According to PBEsol, Zn at the Σ5 (310)[001] symmetric tilt grain boundary in bcc Mo (solute coverage 1.27 atoms/nm²) (remark: the same calculation in r2SCAN missed its lab check) has an impurity segregation energy at its preferred segregation site, relative to its preferred site in bulk molybdenum (negative if bound) of -0.30 eV.
At the r2SCAN level, rhombohedral (R3m) InGaZnO₄ in which 6.25% of the In is replaced by B ([B] = 7.7×10²⁰ cm⁻³) (Ga and Zn each in their own layers, supercell of neutral dopants, lattice constants from undoped r2SCAN, 3m dopant site, SOC not included) (remark: not checked against measurements; another form is close in energy, and other methods may prefer it) shows a root-mean-square matrix element for electron scattering by dopants, multiplied by the cell volume, at wavevector transfer 0.60 Å⁻¹ and 1.09 eV from the band edge of 69 eV Å³.
At the PBEsol level, the band of the O-H stretch of weakly hydrogen-bonded OH bonded to Si (3 modes per cell) at the reacting site after the step O-SiMe3* + SiCl4 → O-SiCl3* + SiMe3Cl (earlier: SiMe3(NMe2) binds at O-H and loses NMe2 as HNMe2) on α-cristobalite SiO2(101) with 4.9 single silanols per nm² (1.6 nm² cell) (remark: such values missed their lab check in r2SCAN+rVV10; the product may have lower forms) shows a harmonic band position averaged over modes with intensities as weights of 3570 1/cm.
According to LAK on r2SCAN geometries, an In atom (bonded to 4 O and 1 H; to 6 O without the defect; 1.87 Å from the defect) at interstitial H (charge -1; as H on metal; nearest metals Zn at 1.8 Å, In at 1.9 Å, Ga at 2.6 Å, Ga at 3.0 Å and In at 3.0 Å) in amorphous In-Ga-Zn oxide (In:Ga:Zn = 3:2:1) (remark: such values missed their lab check, which had only other elements; a learned potential made the glass; usually not the lowest form at this charge) has a ¹¹⁵In C_Q of 155 MHz.
According to r2SCAN+rVV10, the band of the Si-H stretch of SiH bonded to three Si (2 modes per cell) at the reacting site after the step SnH4(g) → SnH3* + H* (at two bonded surface atoms (bare Si and bare Si)) on otherwise H-terminated Si(110) (cell covering 1.3 square nanometres) (remark: the product may have lower forms) has a harmonic band position averaged over modes with intensities as weights of 2155 1/cm, an anharmonicity-corrected wavenumber (Morse model) of 2076 1/cm and a harmonic frequency ω of the deuterated analog (D for H) of 1550 1/cm.
According to DD-PBE0 on HSE06 geometries, B on Si's site next to F on O's site in HfSiO4 (I41/amd) (charge -1, spin 1/2, about Cs symmetry, nucleus: Si with 4 O at 1.65 to 1.70 Å, 2.55 Å from the atom with the most spin) (remark: this charge is never the stable one) has a spin-up minus spin-down electron count in the atom's Voronoi cell of 0.158 electrons.
According to r2SCAN, gallium replacing carbon (Ga_{C}) in Mo₂C (dimolybdenum carbide) (Pbcn) (rich limits from the elemental reference phases or the onset of spontaneous vacancy formation, neglecting secondary compound phases) (remark: not checked against measurements) has a solution energy of Ga under Mo-rich conditions, relative to bulk Ga of 3.99 eV and a solution energy of Ga under C-rich conditions, relative to bulk Ga of 4.50 eV.
According to LAK ΔSCF on r2SCAN geometries, a Ga atom (with a share of the trapped electrons; neighbours O at 1.89, 1.97 and 2.02 Å; H at 2.05 Å; nearest metal Ga at 2.40 Å; 1.69 Å from the defect) at an O vacancy holding one H (charge -1; as H on metal; the missing O was bonded to 1 In and 2 Ga; nearest metals Ga at 1.7 Å, Ga at 2.1 Å, Ga at 2.5 Å, In at 3.2 Å and In at 3.4 Å) in amorphous phase of In-Ga-Zn-O with 1:2:1 cation stoichiometry (remark: not checked against measurements; a learned potential made the glass; metals trap two of the electrons, and in HSE06 such forms are almost never as stable as charge +1; includes a lasting rearrangement of the glass; without the cell's charged background, about 0.2 eV higher per unit of positive charge) has a Ga 2p core-level binding energy shift relative to the Ga average in the defect-free film of -0.53 eV.
According to r2SCAN, migration of the antimony interstitial in TiSi₂ (titanium disilicide) (Fddd) (c > b > a) (remark: not checked against measurements) has a migration energy for three-dimensional diffusion of 2.18 eV and a transition-state solution energy of Sb, highest saddle, vs. elemental bulk Sb of 5.46 eV.
At the r2SCAN-D4/SMD//B3LYP-D4 level, Ge-O bond breaking in the cluster Ge(GeH₃)₂(OH)-OGeH₃, modelling the native oxide of germanium, by H₃PO₄ in aqueous solution (3 additional explicit H₂O, etchant at 1 mol L⁻¹, associative reaction path) (remark: this method missed its lab check; the change with temperature is unreliable) shows a log10 of the Eyring rate constant per bond (s⁻¹) at 80 °C and 1 M etchant of 5.5 and a log10 of the Eyring rate constant per bond (s⁻¹) at 160 °C and 1 M etchant of 4.9.
At the HSE06 level, La on Zr's site next to Sr on Hf's site in HfZrO4 (Pc) (an ordered alloy, in its lowest form at each charge) (remark: not checked against measurements) shows a defect relaxation volume in charge state -1 at EF = E_VBM of 28.6 Å3, a V_rel (q = -1, EF = CBM) of 26.9 Å3, a biaxial strain coefficient of the formation energy ((001) plane, tensile strain positive) in charge state -1, Fermi energy at the valence-band maximum of -473 meV/% and a rate of change of formation energy with axial tensile strain, stress applied along [100] only, charge -1, electron chemical potential at the valence band maximum of -76 meV/%.
At the HSE06 level, In-site Er in ordered In$_{0.25}$Al$_{0.75}$P (#215) (ordered phase of the alloy) shows a d_min(Er–P), q = 0 of 2.63 angstrom and an off-centre displacement of the Er atom at charge 0 of 0.02 angstrom.
At the rev-vdW-DF2 level, the reaction Co(EtCp)* + H* → Co* + EtCpH* on Co/Si-terminated CoSi2(110) (EtCpH: 1-ethylcyclopentadiene) (remark: this method puts whole depositions too far uphill) shows a reaction energy relative to isolated adsorbed species, without coadsorbate interactions of -0.58 eV.
According to HSE06 ΔSCF on r2SCAN+rVV10 geometries, a surface O atom (bonded to H and Ta, and to Ti of the adsorbate; donating an H bond to O; 1.1 Å below the adsorbate-free surface's top heavy atom) beside the adsorbed product of the step O-Ti(OiPr)3* + H2O → O-Ti(OH)(OiPr)2* + iPrOH (earlier: Ti(OiPr)4 binds at O-H and loses OiPr as iPrOH) on amorphous Ta₂O₅ surface at a coverage of 4.7 OH per nm² (surface concentration Γ = 0.79 nm⁻²) (remark: its lab check passed, but had no case like this; one small patch, and a learned potential made the glass; the surface is metastable, as it has a lower form; the product may have lower forms) has a BE(O 1s) relative to E_vac of the surface prior to adsorption (single-line experimental calibration) of 536.12 eV and an O 1s CLS relative to the substrate component of 0.81 eV.
According to rev-vdW-DF2 + harmonic transition-state theory, O out-diffusion at Si-terminated ZrSi₂(021) (axes c < a < b, the most weakly bound atom of an adsorbed layer of 9.8 O atoms/nm² (6 per cell), with the others left on the surface, from its most stable site up to 2.58 Å deep to that on the surface) (remark: not checked against measurements; metastable, as a structure with a displaced host atom lies lower; magnetic, but relaxed without spin) has a decimal logarithm of the rate constant k in reciprocal seconds at 200 °C of 9.6, a decimal logarithm of the rate constant k in reciprocal seconds at 300 °C of 10.2 and a decimal logarithm of the rate constant k in reciprocal seconds at 400 °C of 10.6.
At the HSE06 level, a vacancy–yttrium defect pair (Va_{N}–Y_{Al}) in wurtzite aluminum nitride (charge -2, spin 1/2, about Cs symmetry, nucleus: N with 4 Al at 1.84 to 1.97 Å, 3.73 Å from the atom with the most spin, mean of 2 alike) shows a smallest-magnitude principal value of the ¹⁴N hyperfine tensor of 2.19 MHz, an intermediate-magnitude principal value of the ¹⁴N hyperfine tensor of 2.47 MHz, a ¹⁴N HFC tensor principal value of greatest magnitude of 4.08 MHz and a core spin-polarisation contribution to the ¹⁴N Fermi contact term of -0.31 MHz.
According to HSE06, chromium replacing gallium (Cr_{Ga}) in zinc-blende gallium arsenide (charge -1, spin 2, about Cs symmetry, nucleus: Ga with 4 As at 2.43 to 2.47 Å, 3.99 Å from the atom with the most spin, mean of 2 alike) (remark: the isotropic part lacks core polarization) has a smallest-magnitude principal value of the ⁶⁹Ga hyperfine tensor of 27.0 MHz, a ⁶⁹Ga A-tensor eigenvalue of intermediate magnitude of 27.3 MHz and a largest-magnitude principal value of the ⁶⁹Ga hyperfine tensor of 29.1 MHz.
At the r2SCAN level, a hydrogen–nitrogen defect pair (Hᵢ–N_{O}) in rutile germanium dioxide (P4₂/mnm) (charge 0, Cs symmetry, atom: the defect's H, with 1 N as neighbours) shows an on-site force constant along the stiffest axis (all other atoms fixed) of 40.5 eV/Å², an on-site IFC (intermediate axis, other atoms fixed) of 6.58 eV/Å², an on-site force constant along the softest direction (all other atoms fixed) of 3.90 eV/Å² and an EZP(H) − EZP(D) in the harmonic approximation of 100 meV.
At the harmonic transition-state theory on optB88-vdW//rev-vdW-DF2 level, the surface reaction SiHF_ads → SiH_ads + F_ads on Ti₅Si₃(0001), Si/Ti termination (remark: the same calculation in rev-vdW-DF2 missed its lab check on barriers; the program warned about an electronic state; the barrier may be too low, as DFT didn't follow the whole path) shows a base-10 logarithm of the forward reaction rate constant in s⁻¹ at 200 °C of 11.3, a base-10 logarithm of the forward reaction rate constant in s⁻¹ at 300 °C of 11.6, a base-10 logarithm of the forward reaction rate constant in s⁻¹ at 400 °C of 11.8 and a log10 of the backward rate constant in site⁻¹ s⁻¹ at 300 °C and unit coverages of 3.3.
At the r2SCAN+rVV10 level, a short-circuited Rh(111)/Hf₀.₅Zr₀.₅O₂(111)/Rh(111) capacitor with the film in the ferroelectric Pca2_1 phase (6 cation planes thick, ordered alloy, fcc Rh strained to fit the film, abrupt single-domain model, polarization counted from cubic fluorite, with 1/2 O added for each outermost cation at its top interface, polarized away from the top interface, at the interface that the polarization points away from) (remark: not checked against measurements) shows an out-of-plane separation Δz between the film's outermost cations and the electrode's terminating plane of 3.15 angstrom, a corrugation of the electrode plane nearest the film of 0.27 angstrom, a Bader charge per unit area of the electrode half nearer the interface of 4.40 e/nm², a mean O Bader charge (outermost O sites of the film) of -1.14 e and a furthest extent of the film's oxygen beyond its last cation layer towards the electrode of 2.07 angstrom.
According to r2SCAN ΔSCF on r2SCAN+rVV10 geometries, a surface O atom (bonded to 3 Zn, and to Zr of the adsorbate; 0.1 Å above the adsorbate-free surface's top heavy atom; one of 2 alike) beside the adsorbed product of the step ZrCp(NMe2)3 → Zr(C5H5)(NMe2)2* + NMe2* on clean wurtzite ZnO(10-10) (surface concentration Γ = 0.75 nm⁻²) (remark: its lab check passed, but had no case like this; the product may have lower forms) has a BE(O 1s) relative to E_vac of the surface prior to adsorption (single-line experimental calibration) of 535.53 eV, an O 1s CLS relative to the substrate component of 0.06 eV, an initial-state part of BE(O 1s) − BE(substrate O 1s) of 0.16 eV and an O 1s XPS shift due to final-state effects, measured from the substrate's own peak of -0.10 eV.
According to DD-PBE0 on HSE06 geometries, germanium replacing phosphorus (Ge_{P}) in cubic gallium phosphide (charge 0, spin 1/2, about C1 symmetry, nucleus: Ga with 3 P at 2.36 to 2.37 Å and 1 Ge at 2.38 Å, 2.38 Å from the atom with the most spin) (remark: sensitive to the k-mesh) has a spin-up minus spin-down electron count in the atom's Voronoi cell of 0.002 electrons.
According to r2SCAN, a nitrogen interstitial defect (Nᵢ) in TiC (titanium carbide) (Fm-3m) (host C forced off its site and replaced there by N, exposed to 1 bar NH₃ + 1 bar H₂, compound formation suppressed) (remark: not checked against measurements; the lowest interstitial has a host atom off its site, which may take a high barrier to reach; in the undisturbed crystal it would dissolve less, bind to vacancies much more strongly and perhaps move faster) has a log10 of the nitrogen solubility (atoms per host atom) at 100 °C of -21.9, a log10 of the nitrogen solubility (atoms per host atom) at 400 °C of -11.1 and a log10 of the nitrogen solubility (atoms per host atom) at 800 °C of -5.9.
According to B3LYP-D4/C-PCM, the third transition state in the aqueous cleavage of the Si-O bond of Si(OH)2F-OSi(OH)3 (a cluster model of SiO2) by water (1 further explicit water, in pure water, associative path; at this point: Si-O breaks) has a length of the Si–O bond to the leaving group of 2.220 angstrom and an unsigned wavenumber of the imaginary mode of 130 1/cm.